Calculated properties

At the DFT (r2SCAN) level, YRhAgAu (space group Pmmm) shows a states at Fermi level with spin-orbit coupling of 0.11 per eV per atom.